Simulation summary

Crystal; Case; Theory; Remark; Result
gaseous GaMe2(NiPr2); name: (diisopropylamido)dimethylgallium; binary-encounter-Bethe (BEB) theory on G0W0 levels//ωB97X-D3(BJ); this method missed its lab check; maximum of the total ionization cross section σ_ion(E) for electron collisions 30.1 Å²
gaseous In(hmds); name: (bis(trimethylsilyl)amido)indium; binary-encounter-Bethe (BEB) theory on Hartree-Fock orbitals with an ωB97M-V threshold; this method missed its lab check; maximum of the total ionization cross section σ_ion(E) for electron collisions 29.4 Å²
gaseous Sc(SH)3; name: tris(sulfanyl)scandium; binary-encounter-Bethe (BEB) theory on G0W0 levels//ωB97X-D3(BJ); not checked against measurements; "maximum of the total ionization cross section σ_ion(E) for electron collisions 16.7 Å²; E(σ_max) for electron-impact ionization 61 eV"
gaseous ZnFCl; name: chlorofluorozinc; binary-encounter-Bethe (BEB) theory on G0W0 levels//ωB97X-D3(BJ); this method missed its lab check; maximum of the total ionization cross section σ_ion(E) for electron collisions 7.14 Å²